DFT results

At the DFT-PBE level, Si substituting for As (site 2 of 2) in In4As3Sb in Amm2 (8.33% Si) shows a cell parameter a of 4.444 angstrom, a cell length b of 8.874 angstrom, a unit cell dimension c of 12.66 angstrom, an average of the 4 shortest interatomic distances from the doping site of 2.630 angstrom and a volumetric strain based on volume per atom of -0.397 %.

According to DFT-PBEsol, a Va_Hf^{0} center (site 1 of 3) in ZrHf5N6 in P2/m (24-atom cell) has a mean radial displacement of the defect's first coordination shell (positive outward) of 0.092 angstrom and a largest displacement of a host atom of 0.097 angstrom.

At the DFT-PBE level, a Mn_Ru center in Ru2CrLi in Fm-3m (1 in 16) shows a cell parameter a of 5.825 angstrom, an average of the 8 shortest interatomic distances from the doping site of 2.548 angstrom and a volumetric strain based on volume per atom of -0.038 %.

At the r2SCAN+rVV10 level, the (010) surface of NbAl in Cmmm (12.9 Å film) (remark: doubtful: it includes the strain energy of another functional's geometry) shows a surface energy σ of 2.0 J m⁻².